| compound | symmetry | system | functional | remark | volume [Å^3/atom] |
|---|---|---|---|---|---|
| V6GaGe | Pm-3 | biaxially strained by -1% in the (001) plane | DFT-PBEsol | - | 13 |
| WMoSe4 | P-6m2 | -2% biaxial strain in the (0001) plane | GFN1-xTB (tight binding) | doubtful: it relaxed to a cell whose proportions differ from the given one's by over 8% | 19 |
| CuAu-ordered Ga2SbAs | P-4m2 | - | PET-MAD-S 1.6 (machine-learned potential) | - | 26 |
| InAlO3 | R32 | - | DFT (LDA) | - | 10 |